Calculated properties

| compound | theory | percent expansion of the a axis for 1% volume expansion | percentage change in lattice constant c for a volume change of 1% |
|---|---|---|---|
| MAX-phase Mo₂GaC | DFT (r2SCAN) | 0.41 | 0.18 |